the reaction Al(CH3)* + H* → Al* + CH4* on Ru(10-11)
functional: RPBE//rev-vdW-DF2
remark: this method puts whole depositions too far uphill
reaction energy E_rxn, non-interacting separate adsorbates: 0.58 eV